harmonic transition-state theory on optB88-vdW//rev-vdW-DF2 gives the reaction Mo(CH2CHCH2)(Cp)* → Mo(CH2CHCH2)* + (Cp)* on Mo(321) (remark: the same calculation in rev-vdW-DF2 missed its lab check on barriers; the barrier may be too low, as DFT didn't follow the whole path; the barrier may be far too high, as the path may not begin at the reactant's lowest pose) a log10 of the forward rate constant in s⁻¹ at 200 °C of 4.9, a log10 of the forward rate constant in s⁻¹ at 300 °C of 6.5, a log10 of the forward rate constant in s⁻¹ at 400 °C of 7.6 and a log10 of the reverse rate coefficient in s⁻¹ per surface site at 300 °C, for unit coverages of the reacting species of 3.0.

harmonic transition-state theory on RPBE//rev-vdW-DF2 gives the reaction Ru(dmpd)2* + O* → Ru(CH3C(CH2)CHC(CH2)CH2)(dmpd)* + OH* on Ru(10-15) (dmpd: 2,4-dimethylpentadienyl) (remark: a much lower path may exist) a common logarithm of the rate constant of the forward reaction in s⁻¹ per site, at 200 °C and unit coverages of -10.8, a common logarithm of the rate constant of the forward reaction in s⁻¹ per site, at 300 °C and unit coverages of -6.7, a common logarithm of the rate constant of the forward reaction in s⁻¹ per site, at 400 °C and unit coverages of -3.8 and a log10 of the reverse rate coefficient in s⁻¹ per surface site at 300 °C, for unit coverages of the reacting species of -17.6.